First-principles data

At the HSE06 hybrid DFT level, LaAuOSe(111) (#67) (a half-occupied layer of Au termination above Se, from the bulk band edges) shows an ionization energy of 5.40 eV.
According to HSE06 hybrid DFT, Ba₃Te₄O₁₁(011̄) (#2) (O termination above O, a half-occupied layer of O, Te and Te, from the bulk band edges) has an ionization energy of 6.54 eV.